DFT results

trigonal MgZn5O6 (space group P31m); LMBJ; me*: 0.37 m_e
Ca2O2BrCl (space group C2/m); r2SCAN+D3(BJ) (remark: doubtful); me*: 1.33 m_e